{"compound": "a-HfO2 slab with 6.7 surface OH per nm²", "system": "tris(methylcyclopentadienyl)yttrium adsorbed on a full inhibitor layer of (dimethylamino)trimethylsilane (bound by SiMe3(NMe2) + H* → SiC3H9* + C2H7N; 2.5 per nm²), simulation cell cross-section 1.19 nm²", "method": "r2SCAN+rVV10", "remark": "not checked against measurements; one patch of a glass that a learned potential made", "molecular adsorption energy (negative if bound) [eV]": -0.89}
{"compound": "a-SiO2 slab with 4.1 surface OH per nm²", "system": "dicarbonyl(methylcyclopentadienyl)(nitrosyl)molybdenum adsorbed on a full inhibitor layer of acetic acid (bound by AcOH + OH* → C2H3O2* + H2O; 3.4 per nm²), less one molecule per cell,, 1.45 nm² surface unit cell, gas-phase pressure of 10 Pa", "method": "transition-state theory on r2SCAN+rVV10", "remark": "not checked against measurements; one patch of a glass that a learned potential made; the slab has a lower form; with estimated vibrations", "log10 of the equilibrium fractional coverage by the intact molecule, ignoring reactions (250 °C)": -7.3}
{"compound": "TiN(111):F (one F in each N site of the next layer to grow)", "system": "MoCl5 adsorbed, simulation cell cross-section 0.93 nm²", "method": "optB88-vdW//r2SCAN+rVV10", "remark": "not checked against measurements", "molecular adsorption energy (negative if bound) [eV]": -0.76}